hybrid DFT (HSE06) gives a F–Pt defect pair (F$_\text{i}$–Pt$_\text{Si}$) in Si (silicon) (charge 0, spin 1/2, about Cs symmetry, nucleus: Si with 4 Si at 2.34 to 2.37 Å, 4.02 Å from the atom with the most spin, mean of 2 alike) (remark: sensitive to the k-mesh; the isotropic part lacks core polarization) a ²⁹Si principal hyperfine coupling constant (smallest in magnitude) of -12.5 MHz, a ²⁹Si A-tensor principal component of second-largest magnitude of -12.6 MHz and a ²⁹Si principal hyperfine coupling constant of largest magnitude of -21.9 MHz.
hybrid DFT (HSE06) predicts that an O–C defect pair (O$_\text{i}$–C$_\text{Si}$) in β-silicon nitride (space group P6$_{3}$/m, hexagonal) (charge -1, spin 1/2, about C1 symmetry, nucleus: Si with 4 N at 1.71 to 1.74 Å, 1.71 Å from the atom with the most spin) (remark: this charge is never the stable one; the isotropic part lacks core polarization) has a ²⁹Si principal hyperfine coupling constant (smallest in magnitude) of 29.2 MHz, a ²⁹Si A-tensor principal component of second-largest magnitude of 32.4 MHz and a ²⁹Si principal hyperfine coupling constant of largest magnitude of 33.6 MHz.
hybrid DFT (HSE06) predicts that a vacancy–O defect pair (Va$_\text{Si}$–O$_\text{N}$) in sinoite (disilicon dinitride oxide) (charge -2, spin 1/2, about C1 symmetry, nucleus: Si with 1 O at 1.63 Å and 3 N at 1.66 to 1.73 Å, 1.66 Å from the atom with the most spin) (remark: the isotropic part lacks core polarization) has a ²⁹Si principal hyperfine coupling constant (smallest in magnitude) of 22.1 MHz, a ²⁹Si A-tensor principal component of second-largest magnitude of 27.3 MHz and a ²⁹Si principal hyperfine coupling constant of largest magnitude of 27.8 MHz.
hybrid DFT (HSE06) predicts that B on Si's site next to F on O's site in alpha-quartz SiO2 (space group P3221) (charge -1, spin 1/2, about C1 symmetry, nucleus: Si with 3 O at 1.65 Å, with the most spin) (remark: this charge is never the stable one; the isotropic part lacks core polarization) has a ²⁹Si principal hyperfine coupling constant (smallest in magnitude) of -1493 MHz, a ²⁹Si A-tensor principal component of second-largest magnitude of -1496 MHz and a ²⁹Si principal hyperfine coupling constant of largest magnitude of -1661 MHz.
hybrid DFT (HSE06) predicts that N in an interstitial position (N$_\text{i}$) in beta-silicon carbide (3C polytype, charge +2, spin 1/2, about C2v symmetry, nucleus: Si with 4 C at 1.86 to 1.89 Å, 5.3 Å from the atom with the most spin, mean of 4 alike) (remark: the isotropic part lacks core polarization) has a ²⁹Si principal hyperfine coupling constant (smallest in magnitude) of -4.59 MHz, a ²⁹Si A-tensor principal component of second-largest magnitude of -4.73 MHz and a ²⁹Si principal hyperfine coupling constant of largest magnitude of -7.69 MHz.